DFT results

1. FSG (SiOF) with 7 at.% F (modeled as Si₃₆F₈O₆₈), reaction Si-F + HCl → Si-Cl + HF of one molecule with one Si-F bond, for a single site chosen for its low-energy product, bond length 1.58 Å, the Si under attack bound to 1 F and 3 O and the departing F to 1 Si: r2SCAN+rVV10 (remark: barely checked against measurements; the glass is a bond-switching model; probably about 0.2 eV too low, to judge by coupled cluster on molecules) transition state energy ETS (referenced to the free gas and pristine glass) 1.47 eV, reaction barrier measured from the molecule's most stable state beside the bond 1.86 eV
2. a-HfO₂/a-InGaZn₄O₇ stack, O atom (bonded to 1 Ga at 1.85 Å, 1 Zn at 1.96 Å and 1 In at 2.17 Å; 2.3 Å into the amorphous InGaZn4O7 from the interface) in a stack: hybrid DFT (HSE06) (remark: one small model of the interface) ground-state IAO charge of O -1.01 e
3. non-crystalline SiO₂ with 4.1 surface OH per nm², reaction O-H* + Si(nPr)(OMe)3 → O-Si(OMe)3* + C3H8 (first ligand exchange), 1.45 nm² surface cell: ωB97M-V//r2SCAN+rVV10 with a CCSD(T) cluster correction (remark: r2SCAN+rVV10 missed its lab check on barriers; one patch of a glass that a learned potential made) ΔE‡ (from the adsorbed state) 2.40 eV, apparent activation energy (TS relative to the separated reactants) 0.94 eV, reverse barrier height with respect to the products in their adsorbed state 3.50 eV, energetic span δE, max(Ej − Ei) with state j after state i, desorption included 2.40 eV
4. Cl_O in amorphous In-Ga-Zn-O (In:Ga:Zn = 3:1:1), EF − E_CBM = 0, vs. ½Cl₂ and ½O₂: DD-PBE0 (remark: a learned potential made the glass; not checked against measurements; some sites trap no further electrons) standard deviation of the defect formation energy across sites (q = +1) 0.65 eV
5. cyclo[CH2CH2CH2CH2CH2] adsorbed on Si-terminated TaSi2(10-12): RPBE//rev-vdW-DF2 (remark: the same calculation in rev-vdW-DF2 missed its lab check) adsorption energy, with more negative values meaning stronger binding 0.22 eV, ΔE_form (ref. CH₄(g) and H₂(g)) 4.33 eV
6. single Co atom on freestanding graphene containing a 21.8° tilt grain boundary composed of 5-7 rings: rev-vdW-DF2 on r2SCAN+rVV10 geometries (remark: not checked against measurements; assumes that the spin changes freely) permeation barrier across the sheet, referenced to the landing site 3.47 eV
7. an isolated pair of neutral Cl and Tl atoms, lowest electronic state found, relative to the separate atoms: scalar-relativistic PBE0 (remark: not checked against measurements) pair potential V(r) at r = 0.7 Å 659.7 eV, pair potential V(r) at r = 0.8 Å 397.9 eV, pair potential V(r) at r = 0.9 Å 246.1 eV
8. clean Mo(110), reaction BuCCH → C6H9* + H* (by C-H scission; BuCCH = 1-hexyne), 1.12 nm² supercell: RPBE//r2SCAN+rVV10 (remark: not checked against measurements) energy of the adsorbed products relative to the separated reactants -2.85 eV
9. COS on clean CoSi₂(111) with a Si-Co-Si trilayer termination, coverage 0.91 × 10¹⁴ cm⁻², molecular state: vdW-DF2 (remark: at best metastable, as a reacted form is lower in r2SCAN+rVV10) shortest C-Co bond length between adsorbate and surface 1.91 Å
10. monoclinic zirconium dioxide in P2₁/c, #14, Rh(Zr) defect, total spin moment of 2 μB in the +1 charge state and 1 μB in the 0 charge state: DFT (r2SCAN) (remark: such values missed their lab check) free-to-bound emission linewidth at 0 K (electron capture in charge state +1) 0.48 eV
11. bare Ru(0001), reaction RuO4 → RuO3* + O* at a full inhibitor layer of butylamine (bound by BuNH2 → C4H10N* + ½ H2; 2.5 per nm²), 1.57 nm² cell: optB88-vdW//r2SCAN+rVV10 (remark: not checked against measurements; from a constrained structure, not a true saddle; its electronic state is in doubt) apparent barrier (transition state vs. separated reactants) -4.12 eV, barrier height measured from the adsorbed state 0.47 eV, shift of the transition-state energy by the inhibitor, inhibited less uninhibited surface, each at its best site 0.44 eV
12. rutile tin dioxide in P4₂/mnm, #136, N(O) defect, charge +2, spin 1/2, about C1 symmetry, nucleus: N with 1 O at 1.40 Å and 2 Sn at 2.06 to 2.25 Å, part of the defect and with the most spin: hybrid DFT (HSE06) (remark: this charge is never the stable one) p-projected spin magnetization within the atom's PAW sphere 0.545 electrons
13. Si(100)-(2×1), with one NH2 and one H on each dimer, and every NH2 on the same side of the row, C atom (in C5H8O2; bonded to 3 H and C; one of 2 alike) of reacted acetylacetone (enol) (inserted into a surface Si-Si bond), coverage 0.85 per nm²: r2SCAN ΔSCF on r2SCAN+rVV10 geometries (remark: not checked against measurements; other products may be lower) EB(C 1s) − EB(C 1s of C bonded to 3 H and C in gaseous Hacac, 1.49 Å from its heavy neighbor) -1.79 eV, initial-state part of the C 1s shift (relative to C bonded to 3 H and C in gaseous Hacac, 1.49 Å from its heavy neighbour) -0.49 eV, final-state (screening) part of the C 1s shift (relative to C bonded to 3 H and C in gaseous Hacac, 1.49 Å from its heavy neighbour) -1.30 eV
14. a-InGaZnO₄, O atom (bonded to 1 In, 1 Ga and 2 Zn; 3.08 Å from the defect) at interstitial H (charge -1; as H on metal; nearest metals Zn at 1.7 Å, Zn at 1.8 Å, Ga at 3.0 Å, Ga at 3.0 Å and Zn at 3.2 Å): DFT (r2SCAN) (remark: such values missed their lab check; a learned potential made the glass; usually not the lowest form at this charge; the sign means little, as η is near 1) ¹⁷O quadrupole coupling constant (C_Q) -2.80 MHz, ηQ 0.95
15. F-43m 3C-SiC with As impurities filling 3.7% of the C sites (N_As = 1.8×10²¹ cm⁻³), periodic charge-neutral doping, pristine r2SCAN lattice constants, SOC not included: LAK on r2SCAN geometries (remark: not checked against measurements) cell volume times rms matrix element of the dopant potential between conduction states separated by 0.96 Å⁻¹ and lying 0.89 eV from the band edge 84 eV Å³
16. hydrogenated amorphous silicon carbon nitride (SiCN:H) with 39 at.% H (model composition Si₃₆N₂₂C₂₈H₅₄), reaction Si-H + CH3OH → Si-OCH3 + H2 of one molecule with one Si-H bond, at one 1.49 Å bond picked as typical, with the attacked Si bonded to 2 H and 2 C, and the leaving H to 1 Si, at the transition state: r2SCAN+rVV10 (remark: the glass is a bond-switching model) net Bader charge of the silicon atom under attack 2.80 e, AIM charge on the departing hydrogen atom -0.44 e, Bader charge q of the O from the incoming molecule -1.25 e, Bader charge on the transferred H atom 0.34 e
17. clean W(110), bis(cyclopentadienyl)dihydridomolybdenum adsorbed on a full inhibitor layer of acetylacetone (enol) (bound by Hacac → C5H7O2* + ½ H2; 2.7 per nm²), less one molecule per cell,, 1.48 nm² supercell: rev-vdW-DF2//r2SCAN+rVV10 (remark: not checked against measurements) energy of molecular adsorption, with negative values meaning bound -2.08 eV
18. rutile TiO2 with 1 Zr for Ti in 16 formula units, stress-free, space group Fmm2, the ideal rutile cell's axes a ≤ b, single domain at 0 K and fixed strain: DFT (PBEsol) (remark: the same calculation in r2SCAN+rVV10 missed its lab check; functionals disagree on whether it's polar; the cell is polar, so this may be a frozen ferroelectric's response; undoped rutile TiO2 comes out much too soft) dielectric constant along b between fields of ±1 MV/cm 287, induced dipole moment per unit volume along b in a 1 MV/cm field 25.32 μC/cm2, stored energy density U under an electric field of 1 MV/cm along b 8.02 J/cm³
19. amorphous ZrO2 on amorphous SiO2, Zr atom (bonded to 7 O at 2.00 to 2.61 Å; 5.8 Å into the amorphous ZrO2 from the interface) in a stack: hybrid DFT (HSE06) (remark: one small model of the interface) ground-state IAO charge of Zr 1.63 e
20. second transition state in the aqueous cleavage of the Si-O bond of Si(NHSiH3)2(OH)-OSiH3 (a cluster model of silicon oxynitride) by OH⁻, 3 further explicit waters, etchant at 1 mol/L, associative path; at this point: Si-O breaks: B3LYP-D4/C-PCM r(Si–O_leaving) 2.452 Å, imaginary frequency (absolute value) 105 cm⁻¹
21. (130) twin boundary in monoclinic HfO₂: DFT (r2SCAN) (remark: a lower structure may exist) largest interstitial void radius, measured to the nearest nucleus 2.38 Å
22. amorphous indium gallium zinc oxide with an atomic ratio of In:Ga:Zn = 4:1:1, O atom (bonded to 3 In; 3.45 Å from the defect) at an O vacancy holding one H (charge +1; as H on metal; the missing O was bonded to 3 In and 1 Ga; nearest metals In at 2.2 Å, In at 2.3 Å, Zn at 2.8 Å, In at 2.8 Å and Ga at 3.3 Å): HSE06 on r2SCAN geometries (remark: such values missed their lab check; a learned potential made the glass) ¹⁷O quadrupole coupling constant (C_Q) 3.72 MHz
23. reaction SnHI₂(g) + e⁻ → SnHI⁺(g) + I(g) + 2e⁻: CCSD(T)//ωB97X-D3(BJ) (remark: not checked against measurements) thermodynamic energy threshold E_thr at 0 K 10.00 eV
24. gas-phase dissociation ZnCl(NEtMe) → Zn(NEtMe) + Cl: ωB97M-V//ωB97X-D3(BJ) (remark: not checked against measurements) bond dissociation energy (BDE) at 0 K 4.66 eV
25. second transition state in the aqueous cleavage of the B-N bond of B(OH)2-NHB(NH2)2 (a cluster model of boron nitride) by OH⁻, 3 further explicit waters, etchant at 1 mol/L, associative path; at this point: H transfer: B3LYP-D4/C-PCM r(B–N_leaving) 1.584 Å, imaginary frequency (absolute value) 1094 cm⁻¹
26. clean (0001)-oriented α-Al₂O₃ surface, Cl atom (bonded to Zr, and to Al of the surface; Cl-Zr 2.58 Å, Cl-surface Al 2.29 Å) of intact adsorbed ZrCl4, coverage = 0.73/nm2: r2SCAN+rVV10 vertical position with respect to the top non-H surface atom prior to adsorption 2.6 Å
27. gaseous AlEtCl, name: chloro(ethyl)aluminium: CCSD(T)//ωB97X-D3(BJ) adiabatic ionization potential 6.86 eV
28. non-crystalline TiO₂ with 4.1 surface OH groups per square nanometer, reaction C6H6N* + H2O → aniline + OH* at a full inhibitor layer of aniline (bound by aniline + OH* → C6H6N* + H2O; 2.7 per nm²), 1.46 nm² periodic slab, gas held at 10 Pa: transition-state theory on r2SCAN+rVV10 (remark: this method missed its lab check on layers' densities and losses; one patch of a glass that a learned potential made) kB T² d ln k_des/dT for the gaseous product at 250 °C 0.79 eV, base-10 logarithm of the Arrhenius A factor for release of the gaseous product from the surface, in s⁻¹, at 250 °C 18.1, 250 °C desorption rate constant of the gaseous product, as log10(k/s⁻¹) 10.5
29. gaseous RhMeF2⁺, quartet, cation of: difluoro(methyl)rhodium: PBE0-D3(BJ)//ωB97X-D3(BJ) (remark: the doublet is spin-contaminated, so the true gap may differ much) Eel(doublet) − Eel(quartet) 0.44 eV
30. bare Cu(111), inhibitor layer of pyridine (bound by pyridine → C5H4N* + ½ H2), 1.48 nm² cell, 0.7 molecules per nm²: r2SCAN+rVV10 E_vac − EF 4.07 eV
31. gas-phase reaction [Al(NMe2)3]2 → 2 Al(NMe2)3: a collision-limit estimate on ωB97M(2)//PBE0-D3(BJ) (remark: not checked against measurements) upper bound on log10(k∞/s⁻¹) at 200 °C -1.5, upper bound on log10(k∞/s⁻¹) at 300 °C 2.2, upper bound on log10(k∞/s⁻¹) at 400 °C 4.8
32. gaseous Ni(OAc), name: (acetato)nickel: binary-encounter-Bethe (BEB) theory on Hartree-Fock orbitals with an ωB97M-V threshold (remark: not checked against measurements; Hartree-Fock's electronic state may differ from DFT's) Maxwellian electron-impact ionization rate coefficient at Te = 2 eV 1.5e-16 m³/s, Maxwellian electron-impact ionization rate coefficient at Te = 3 eV 1.3e-15 m³/s, Maxwellian electron-impact ionization rate coefficient at Te = 5 eV 9.6e-15 m³/s, Maxwellian electron-impact ionization rate coefficient at Te = 10 eV 5.6e-14 m³/s